compound & system & theory & remark & second-moment width √M2 of the full In, Ga and H ESR hyperfine envelope [mT] & RMS field spread σB of the whole In, Ga and H EPR hyperfine pattern about its center of gravity (largest single-nucleus contribution excluded) [mT] & spin participation number divided by the number of atoms in the cell (N ≈ 170) \\
\hline
amorphous InGaZnO4 of low density (5.24 g/cm³) & O vacancy (charge +1; the missing O was bonded to 1 In and 2 Zn; nearest metals Zn at 2.1 Å, Zn at 2.2 Å, In at 2.2 Å, Zn at 3.5 Å and In at 5.0 Å) & DFT-r2SCAN & not checked against measurements; a learned potential made the glass; this form is never the stable one in HSE06 & 400.0 & 37.5 & 0.045 \\